DFT results

Formula  Case  Functional  Remark  Effective CN of Cr  Mean bond length at Cr sites [Å]  Effective CN of Hf  Mean bond length at Hf sites [Å]  Effective CN of Zr  Mean bond length at Zr sites [Å]
tetragonal (P42/nmc) Hf0.5Zr0.5O2 with Cr on 18.8% of the cation sites and compensating vacancies on 4.69% of the O sites  stress-free, one quasi-random Hf13Zr13Cr6O61 cell  r²SCAN+rVV10  the tetragonal cell is distorted, and is tetragonal only on average  5.4  1.976  6.5  2.127  6.3  2.131
monoclinic (P21/c) Hf0.5Zr0.5O2 with Cr on 6.25% of the cation sites and compensating vacancies on 1.56% of the O sites  stress-free, one quasi-random Hf15Zr15Cr2O63 cell  r²SCAN+rVV10  -  5.3  1.999  6.7  2.124  6.6  2.132